Simulation summary

crystal, space group, case, functional, remark, lattice thermal conductivity at 200 K [W/(m K)], lattice thermal conductivity at 400 K [W/(m K)], lattice thermal conductivity at 600 K [W/(m K)]
zinc blende InP, "F-43m, no. 216", "Si on the P site (SiP), 1×10²⁰ cm⁻³ of defects in the -1 charge state, neglecting phonon-carrier scattering", r2SCAN + T-matrix and Boltzmann transport, this method missed its lab check on dopants that give free carriers; the defect's scattering is probably a little low; the change in the bonds probably reaches beyond the atoms calculated, 76.3, 35.4, 21.2
4H-SiC, P63mc, "Co on Si's site, 4H polytype, hexagonal (h) Si site, charge +1, no free-carrier scattering, 1e20 defects/cm³, averaged over directions", PBEsol (partly with r2SCAN force constants) + T-matrix and Boltzmann transport, "the same calculation in r2SCAN missed its lab check on dopants that give free carriers; the defect's scattering is probably a little low; from a small supercell, whose images affect the defect strongly", 395, 158, 104
zinc blende GaAs, -, "Li interstitial defect (Li_i), 1×10²⁰ cm⁻³ of defects in the +1 charge state, neglecting phonon-carrier scattering", PBEsol (partly with r2SCAN force constants) + T-matrix and Boltzmann transport, the same calculation in r2SCAN missed its lab check on dopants that give free carriers; the defect's scattering is probably a little low, 47.6, 22.7, 14.5
wurtzite AlN, "P63mc, no. 186", "K on the Al site (KAl), defect charge -2, conc. 1E20 cm-3, w/o free-carrier scattering, directional avg.", HSE06 (partly with r2SCAN force constants) + T-matrix and Boltzmann transport, the same calculation in r2SCAN missed its lab check on dopants that give free carriers; the defect's scattering is probably a little low, 173, 98.5, 71.9